Simulation summary

* monoclinic Tl<sub>2</sub>ZnZrS<sub>4</sub> in C2/m, biaxially strained by +3% in the (001) plane: DFT (PBE) first-shell Tl bond distance (max.) 3.825 Å, lattice strain perpendicular to the (001) planes -3.024 %